DFT results

compound & space group & system & method & result \\
\hline
Co2Ni3Si10 & I4/mmm & -4.5% biaxial strain in the (001) plane & optB88-vdW & calculated band-gap energy 0.00 eV \\
CaMgSeTe & R3m & - & PET-OMat-S (machine-learned potential) & incompressibility 47 GPa \\